formula, case, method, remark, "C 1s core-level binding energy (CLBE, Fermi-level reference, aligned to one measured peak) [eV]"
bare Cu(100), "C atom (bonded to O and 2 C, and to Cu of the surface; C-O 1.44 Å, C-C 1.47 to 1.51 Å, C-surface Cu 2.00 Å) of intact adsorbed hexafluoroacetylacetone (enol), coverage 0.99 per nm²", r2SCAN ΔSCF on r2SCAN+rVV10 geometries, "its lab check passed, but had no case like this", 285.41